Calculated properties

Crystal	Symmetry	Case	Functional	Remark	Result
subsurface N_i in Rh(100)	-	most favorable subsurface site in the 2.15–4.3 Å depth range for the most weakly adsorbed atom at a coverage of 10.4 N atoms per nm² (6 per supercell), the rest left on the surface	rev-vdW-DF2	this method missed its lab check on pure metals; reference state: metastable, as a structure with two adatoms bonded lies lower	energy relative to N on the surface 0.34 eV
interstitial H near the interface of SiO2 on Si0.5Ge0.5(001) strained to Si	-	5.4 Å into the amorphous SiO2 from interface 1, bonded to 1 O at charge +1, bonded to 1 Si at charge -1	HISS	one site in one model; its depth differs with its charge; the same calculation in HSE06 missed its lab check	effective correlation energy U (charge 0) -0.89 eV
reaction Ni(Cp)* → Ni(cyclo[CCHCHCHCH])* + H* on Al-terminated Ni2Al3(10-11)	-	-	rev-vdW-DF2	this method puts whole depositions too far uphill	reaction energy (each species adsorbed separately) 0.26 eV
Ga1 N1	-	Mn dopant on a Ga site neighboring an Al dopant on a Ga site, charge 0, spin 2, about Cs symmetry, nucleus: Ga with 4 N at 1.95 Å, 3.18 Å from the atom with the most spin, mean of 2 alike	PBEsol on HSE06 geometries	-	net spin on the atom (in its Voronoi cell) 0.013 electrons
amorphous indium-gallium oxide (1:2 In:Ga)	-	O atom (neighbours Ga at 1.87 Å (which has 4 O), Ga at 1.89 Å (4 O), Ga at 1.93 Å (4 O); 1.67 Å from the defect) at an O vacancy (charge +2; the missing O was bonded to 1 In and 2 Ga; nearest metals Ga at 2.0 Å, Ga at 2.1 Å, In at 2.2 Å, Ga at 3.3 Å and Ga at 3.5 Å), spectrum broadened by 1 eV, photon energies calibrated using the experimental ZnO peak	r2SCAN with a full core hole	such values missed their lab check; a learned potential made the glass	onset of the O K-edge absorption (where the cross-section reaches 0.25 Mb) 533.14 eV; centroid of the O K-edge absorption (over 528 to 548 eV) 538.68 eV; peak energy of the O K-edge absorption (1st of 2 peaks) 535.1 eV; peak energy of the O K-edge absorption (2nd of 2 peaks) 537.4 eV
Ru substituting for Sc at the Σ3 (112)[1-10] symmetric tilt grain boundary in L12 Al3Sc	-	0.61 solute atoms per nm²	r2SCAN + Landauer transport	this method missed its lab check on pure metals' clean boundaries; may not be converged	specific resistance added to the clean boundary's 0.2 fΩ m²; specific resistance 1.98 fΩ m²; mean electron reflection probability 52.7 %; Landauer conductance per area 0.2659 ×10¹⁵ S/m²
Al1 N1	-	Sb dopant on a N site, charge -1, spin 1/2, about Cs symmetry, nucleus: N with 4 Al at 1.86 to 1.92 Å, 1.92 Å from the atom with the most spin, mean of 2 alike	HSE	-	net p spin on the atom (in its PAW sphere) 0.027 electrons
an adlayer of CN on Al-terminated D023-ZrAl3(110)	-	1.47 nm² cell	r2SCAN+rVV10//rev-vdW-DF2	not checked against measurements	mean formation energy per adsorbate (0.7 per nm², against CH4(g), NH3(g) and H2(g)) 2.24 eV; mean formation energy per adsorbate (2.7 per nm², against CH4(g), NH3(g) and H2(g)) 2.36 eV
hydroxylated m-HfO₂(1̄11), 2.3 terminal OH nm⁻² and 2.3 bridging OH nm⁻²	-	ordered monolayer of the silanetriol C18H40O3Si (O-H* + R-Si(OH)3 → O-Si(OH)2R* + H2O, R = octadecyl), surface density 2.29 molecules per nm², 1 in each cell	rev-vdW-DF2	this kind of calculation missed its lab check; the silanes aren't cross-linked; protons moved, so the layer isn't quite the equation's product; includes a rearrangement of the surface	monolayer thickness (from the uncoated surface's top atom to the molecules', not counting H) 10.4 Å
Mo₃Si(110) surface reaction MoF₅* → MoF₄* + F* (Si-terminated slab, 17.7 at./nm² of preadsorbed Si)	-	surface cell area 1.35 nm²	r2SCAN+rVV10//rev-vdW-DF2	the same calculation in rev-vdW-DF2 missed its lab check on clean surfaces' barriers; the surface itself rearranges; the barrier may be too high, as the path starts above the reactants' lowest state; the search may have missed a lower arrangement of the layer; the barrier may be too low, as DFT didn't follow the whole path	activation barrier from the adsorbed reactant 0.48 eV; reverse activation barrier from the separately adsorbed products 0.87 eV
beta-Ga2O3	C2/m	Be on Ga's site next to Fe on Ga's site, charge -1, spin 5/2, on the Ga site with 4 O at a mean 1.84 Å and the Ga site with 6 O at a mean 2.00 Å, about C1 symmetry	r2SCAN on HSE06 geometries	-	net spin on all the Be atoms 0.01 electrons; net spin on all the Fe atoms 4.18 electrons; net spin on all the Ga atoms 0.03 electrons; net spin on all the O atoms 0.78 electrons
reaction Ti(C2H5)CpCl2* → TiCpCl2* + C2H5* on Al-terminated Al3Ti(110)	-	-	rev-vdW-DF2	this method missed its lab check; a bond is so stretched that an adsorbate may be little more than its pieces; no saddle was found on the path	energy of the proposed path's top above the adsorbed reactant 0.41 eV
clean (1̄11) surface of monoclinic ZrO₂	-	ordered monolayer of the carboxylic acid C8H8O2 (R-COOH → RCOO* + H*, R = benzyl, H* on a surface anion), surface density 2.25 molecules per nm², 1 in each cell	rev-vdW-DF2	this kind of calculation missed its lab check; such changes were mostly too negative	change in work function on coating (the step in the vacuum level, with no band bending) -1.13 eV
CuAu-I ordered InGaAs2	P-4m2	vacancy of As next to interstitial H, In and Ga in alternate (001) planes (the real alloy is mostly random), charge +2, C2v symmetry, local vibrational mode: the 3rd highest of 3, a bend or wag of H across its bonds to In and In	HSE06 at r2SCAN's lattice	the structure may be metastable in r2SCAN	harmonic wavenumber (64-site cell, one k-point) 564 cm-1
C-type Dy₂O₃	-	Pt dopant on a Dy site, Wyckoff 24d, CN = 6 (O), d_avg = 2.28 Å	r2SCAN with HSE06 band edges	the carriers may be the host's own; a charge may not be stable	highest stable charge 3 e
carbon interstitial (C_i) in the vicinity of the Al₂O₃–4H-SiC(0001) interface	-	1.0 Å into the amorphous Al2O3 from interface 1, the Si face, (0001), of 4H-SiC against Al2O3, bonded to 1 O + 1 Si at charge +2, bonded to 1 Al + 1 H + 1 O + 1 Si at charge -2	HSE	one site in one model	net spin moment (charge state +2) 0.00 μB; length of the C atom's shortest bond, to O (charge state +2) 1.113 Å; intrinsic atomic orbital (IAO) charge of the C atom (charge state +2) 0.34 e
amorphous HfAl2O5	-	reaction Al-O + H2 → Al-H + H-O of one molecule with one Al-O bond, at one 1.79 Å bond picked as typical, with the attacked Al bonded to 4 O, and the leaving O to 2 Al and 2 Hf at angles of 107°, 109° and 110° to the bond, at the transition state	r2SCAN+rVV10	a learned potential made the glass; other bonds change too; the attacked bond doesn't fully break	Bader charge of the attacked Al 2.49 e; Bader charge of the leaving O -1.44 e; Bader charge of the molecule's attacking H -0.49 e; Bader charge of the transferred H 0.40 e
Mo(CH₂CHCH₂)(CO)₂(a) → Mo(CO)₂(a) + CH₂CHCH₂(a) on the molybdenum (111) surface	-	-	harmonic transition-state theory on optB88-vdW//rev-vdW-DF2	the same calculation in rev-vdW-DF2 missed its lab check on barriers; the barrier may be far too high, as the path may not begin at the reactant's lowest pose	log10 of the forward rate constant in s⁻¹ (200 °C) 6.9; log10 of the forward rate constant in s⁻¹ (300 °C) 8.2; log10 of the forward rate constant in s⁻¹ (400 °C) 9.1; log10 of the backward rate constant in s⁻¹ (300 °C, per site at unit coverages) 10.3
amorphous indium-gallium oxide (1:5 In:Ga)	-	O atom (bonded to 3 Ga; 3.22 Å from the defect) at an O vacancy (charge +2; the missing O was bonded to 3 Ga; nearest metals Ga at 1.6 Å, Ga at 2.4 Å, Ga at 3.1 Å, In at 3.3 Å and Ga at 3.6 Å)	r²SCAN	not checked against measurements; a learned potential made the glass; includes a lasting rearrangement of the glass; without the cell's charged background, about 0.2 eV higher per unit of positive charge; with the core hole its sign may differ	initial-state O 1s binding-energy shift (relative to its element's mean in the defect-free film) 0.21 eV; initial-state O 1s binding-energy shift (relative to the same atom without the defect) -0.12 eV
WF₆/α-Al₂O₃(11̄02) adsorption system, bare surface	-	molecular adsorbate, areal density 0.82 nm⁻²	HSE06-D3//r2SCAN+rVV10	not checked against measurements; partly dissociated, with a bond stretched by over 18%; a bond of the surface opens	adsorption energy (negative if bound) -3.25 eV
AlAs (space group F-43m) doped with Se to 1.4×10²¹ cm⁻³ (6.25% substitution of As)	-	periodically repeated neutral dopants, lattice constants fixed at the undoped r2SCAN values, no SOC	HSE06 on r2SCAN geometries	this method missed its lab check	calculated change in the band gap (undoped host with as many electrons in jellium) -0.069 eV; optical effective mass (undoped host with as many electrons in jellium) 0.417 m_e; unscreened plasma energy (undoped host with as many electrons in jellium) 2.13 eV
Ta	Im3̄m	Li in an interstitial position	PBEsol on r2SCAN geometries	not checked against measurements	solution energy (against bulk Li) 4.21 eV
3C-SiC	F-43m	Ag on Si's site, 3C polytype, charge +1, spin 1, about C3v symmetry, nucleus: Si with 4 C at 1.88 to 1.89 Å, 1.88 Å from the atom with the most spin, mean of 3 alike	r2SCAN on HSE06 geometries	the isotropic part lacks core polarization	isotropic ²⁹Si hyperfine coupling a 9.10 MHz; axial ²⁹Si hyperfine coupling b (A∥ = a + 2b) 0.21 MHz
Pd1 Si1	Pnma	MnP prototype, b < a < c setting, pure shear stress on (101) along [010], other strains free to relax	RPBE	-	true shear stress (at 14.9% shear strain) 8.41 GPa; true shear stress (at 15.8% shear strain) 8.24 GPa; true shear stress (at 17.5% shear strain) 6.82 GPa